First-principles data

| crystal | space group | case | method | remark | result |
|---|---|---|---|---|---|
| Pd2Al3 | P-3m1 | D513 structure, in shear on (10-11) along [-12-10], other stresses relaxed | r2SCAN | the indices depend on the axes' setting, which may be turned 180° about c from the usual one | lowest phonon frequency (over a small supercell's wavevectors without the translations, negative if imaginary, at 14% shear strain) 2.52 THz; lowest phonon frequency (over a small supercell's wavevectors without the translations, negative if imaginary, at 21% shear strain) 1.50 THz |
| clean Ni(111) | - | surface Ni atom (bonded to 9 Ni, and to C of the adsorbate; 0.1 Å above the adsorbate-free surface's top heavy atom) beside the adsorbed product of the step ZnEt2 → ZnEt* + Et*, adsorption density 1.20 nm⁻² | r2SCAN ΔSCF on r2SCAN+rVV10 geometries | its lab check passed, but had no case like this; its calibration, in a metal, may not carry over; the product may have lower forms; about the mean of a spin-split line | core-level Ni 2p3/2 binding energy (from the Fermi level, calibrated to one measured line) 852.11 eV |
| germanium–germanium bond cleavage of GeH(GeH3)(OH)–GeH3 by acid hydrolysis with H3O⁺ in water, modelling germanium | - | reactants plus 3 explicit H2O, etchant conc. 1 M, direct non-adduct route | B3LYP-D4/C-PCM | this method missed its lab check; probably too high, as the hydronium must stay beside the bond; ωB97M-V's barriers for Ge and SiGe are far above those from measured etch rates | Gibbs energy rise at 25 °C (between the two points that set ωB97M-V's barrier) 171.2 kJ/mol |
| Al3Zr | I4/mmm | D0₂₃ structure, uniaxial tension along [001], all other stresses relaxed | r2SCAN | past the first instability in r2SCAN | volume change (at 15% tensile strain) 11.5 %; volume change (at 17.5% tensile strain) 13.0 %; volume change (at 20% tensile strain) 14.6 %; volume change (at 22.5% tensile strain) 15.1 % |
| gas-phase dissociative ionization e⁻ + Mo(vtms)(CO)5 → Mo(vtms)(CO)4 + CO⁺ + 2 e⁻ | - | vtms: vinyltrimethylsilane | ωB97M-V//ωB97X-D3(BJ) | not checked against measurements; a structure keeps a stray imaginary mode | thermochemical threshold energy at 0 K 15.42 eV |
| H-terminated Si(110) (apart from the reaction site) | - | band of the Si-H stretch of SiH bonded to three Si (4 modes per cell) at the reacting site after the step GeCl4(g) → GeCl3* + Cl* (at two bonded surface atoms (bare Si and bare Si)), simulation cell of 1.3 nm² | r2SCAN+rVV10 | not checked against measurements; the product may have lower forms | infrared intensity (per cell, field normal to the surface) 13 km/mol |
| oxygen-vacancy–hydrogen complex near the interface of an amorphous ZrO2 film on amorphous Al2O3 | - | distance from interface 1 into the amorphous Al2O3: 0.1 Å | r2SCAN | one site in one model; the defect moves or rebonds away from this site; a lower structure may be missing; the passivant doesn't stay bonded at the defect; includes a wider rearrangement of the stack; not checked against measurements | binding energy (positive if bound) relative to interstitial H 5.8 Å into the amorphous ZrO2 (Fermi level at the VBM of amorphous ZrO2) -0.61 eV; binding energy (positive if bound) relative to interstitial H 5.8 Å into the amorphous ZrO2 (Fermi level at mid-gap of amorphous ZrO2) -0.61 eV |
| Sn interstitial in a-W2N | - | relaxed from the largest voids, site-averaged | PBEsol on r2SCAN geometries | the same calculation in r2SCAN missed its lab check; a learned potential made the glass; an estimate, as the glass settled further at some sites; a lower path may be missing; the glass settled further at some sites; single hops understate the barrier to diffusion | solution energy at the easiest hop's saddle (against bulk Sn) 3.73 eV |
| amorphous mixed oxide of indium, gallium and zinc in the atomic proportions 2:3:1 | - | mean spectrum of 8 random O atoms, defect-free, melt-quenched sample 3, broadened by 1 eV, energy scale aligned to the experimental peak of ZnO | r2SCAN with half a core hole | not checked against measurements; a learned potential made the glass | peak cross-section of the O K-edge absorption (the only peak) 0.99 Mb |
| Al2O3(0001) (α phase, clean surface) | - | C atom (bonded to 3 H and B; C-B 1.62 Å) of intact adsorbed BMe3, adsorption density 0.73 nm⁻² | PBEsol ΔSCF on r2SCAN+rVV10 geometries | its lab check passed, but had no case like this | core-level C 1s binding energy (from the vacuum level of the adsorbate-free surface, calibrated to one measured line) 288.54 eV |
| one Pt adatom on strained W(110) (εxx = εyy = +1.5%) | - | - | transition-state theory on RPBE with r2SCAN+rVV10's prefactor | not checked against measurements | rate per path of hopping in the easiest direction (25 °C) 640 s⁻¹; rate per path of hopping in the easiest direction (100 °C) 39000 s⁻¹; rate per path of hopping in the easiest direction (250 °C) 4.2e+06 s⁻¹; rate per path of hopping in the easiest direction (400 °C) 5.6e+07 s⁻¹ |
| single-layer SiSe with the SnS-type structure | - | after relaxation of an initially polar structure | PBEsol with spin-orbit coupling | not checked against measurements; another form is lower than the polar one | valence band maximum relative to the vacuum above (at 0.75 of the way from Γ to X) -3.892 eV; conduction band minimum relative to the vacuum above (at 0.80 of the way from Γ to Y) -3.560 eV |
| gaseous Pt(OOH)F5 | - | - | PBE0-D3(BJ)//ωB97X-D3(BJ) | the singlet is spin-contaminated, so the true gap may be twice this; a species has a lower, rearranged form; strong spin-orbit coupling is left out | energy of the singlet relative to the triplet 2.1 kJ/mol |
| CH2C(CH2)NH2 adsorbed on Al/Cu-terminated η2-CuAl(001) (axes b < c < a) | - | - | rev-vdW-DF2 | - | shortest bond from adsorbate C to surface Al 2.11 Å; C-C bond length within the adsorbate 1.44 Å; C-N bond length within the adsorbate 1.35 Å |
| SiCH3–ScSi(010) adsorption system (scandium/silicon surface termination, Miller indices in the c < a < b setting) | - | - | rev-vdW-DF2 | - | shortest bond from adsorbate Si to surface Si 2.30 Å; shortest bond from adsorbate Si to surface Sc 2.84 Å; longest C-H bond length within the adsorbate 1.12 Å; C-Si bond length within the adsorbate 1.98 Å |
| α-cristobalite SiO2(101) surface with 4.9 single silanol groups/nm² | - | reaction O-Zr(MeCp)2(OMe)* + H2O → O-Zr(MeCp)2(OH)* + MeOH (co-reactant's ligand exchange; following O-H* + Zr(MeCp)2Me(OMe) → O-Zr(MeCp)2(OMe)* + CH4; the grafted Zr is bonded to one O of the surface), simulation cell of area 1.63 nm² | HSE06-D3(BJ)//r2SCAN+rVV10 | - | lowest unoccupied level of the slab (after the step, with any gaseous product gone, relative to vacuum) -0.97 eV |
| F at the Σ = 9 (114)[1-10] symmetric tilt grain boundary in fcc Ir | - | occupying Ir lattice sites, 3.19 solutes per nm² | PBEsol + spin-orbit coupling + Landauer transport | the same calculation in r2SCAN missed its lab check on pure metals' clean boundaries; a lower structure may exist; may not be converged | specific resistance added to the clean boundary's 0.158 fΩ m²; specific resistance 0.742 fΩ m²; mean electron reflection probability 59.1 %; Landauer conductance per area 0.7966 ×10¹⁵ S/m² |
| amorphous ternary oxide containing gallium and zinc in a mole ratio of 5 to 1 | - | Ga atom (bonded to 4 O; 2.57 Å from the defect) at interstitial H (charge -1; as a hydroxyl; nearest metals Ga at 2.4 Å, Ga at 2.5 Å, Ga at 2.6 Å, Ga at 2.6 Å and Ga at 2.9 Å) | r2SCAN | not checked against measurements; a learned potential made the glass; metals trap two of the electrons; includes a lasting rearrangement of the glass; without the cell's charged background, about 0.2 eV higher per unit of positive charge; with the core hole its sign may differ | initial-state Ga 1s binding-energy shift (relative to its element's mean in the defect-free film) -0.03 eV; initial-state Ga 1s binding-energy shift (relative to the same atom without the defect) 0.31 eV |
| gaseous Ru(NH2)2Cl2(CO)2 | - | - | PW6B95-D3(BJ)//ωB97X-D3(BJ) | - | energy of the triplet relative to the singlet 45.2 kJ/mol |
| ZnTe (F-43m) with Br on 3.12% of the Te sites (5.6×10²⁰ cm⁻³) | - | periodic array of neutral dopants, at the undoped r2SCAN+rVV10 lattice, no spin-orbit coupling | LAK on r2SCAN geometries | the same calculation in HSE06 missed its lab check; the sampled k-points may miss some valleys | rise of the absorption edge (undoped host with as many electrons in jellium) 0.523 eV; optical effective mass (undoped host with as many electrons in jellium) 0.254 m_e; unscreened plasma energy (undoped host with as many electrons in jellium) 1.74 eV |
| O-site vacancy in a low-density amorphous InGaZnO4 model (5.24 g/cm³) | - | N = 168 atoms, sample 6 | HSE06 | a learned potential made the glass; not checked against measurements; the RPA puts such levels lower in energy | transition level below conduction band (+2/0, between each charge's most stable site) 0.10 eV |
| cuprite Cu2O | - | vanadium atom occupying a Cu lattice site | r2SCAN | - | unpaired electrons (charge +2) 2; unpaired electrons (charge +1) 3; unpaired electrons (charge -1) 3; local moment on the V atom (charge +2, in its PAW sphere) 1.99 μB; local moment on the V atom (charge +1, in its PAW sphere) 2.19 μB; local moment on the V atom (charge -1, in its PAW sphere) 2.08 μB |
| N in-diffusion saddle point for the Al termination of Al3Ti(110) | - | the weakest-bound atom of a 10.0 N atoms/nm² adlayer (7 per cell), others kept on the surface, between its most stable site within 2.15 Å below the surface and that 2.15–5 Å deep | rev-vdW-DF2 | the layer reconstructs the surface, and other reconstructions may be lower; a whole plane shifted sideways, so it may depend on the slab's size; the saddle leads to a state with a displaced host atom | vibrational frequency of N in the fixed host (lower of two modes across the path) 415 cm⁻¹; vibrational frequency of N in the fixed host (higher of two modes across the path) 609 cm⁻¹ |
| reaction RhCp(CO)2* + O* → Rh(CO)2* + cyclo[CH(O)CHCHCHCH]* on Rh(211) | - | - | optB88-vdW//rev-vdW-DF2 | the same calculation in rev-vdW-DF2 missed its lab check; a bond is so stretched that an adsorbate may be little more than its pieces; the barrier may be far too high, as the path may not begin at the reactant's lowest pose | activation barrier from the separately adsorbed reactants 1.78 eV |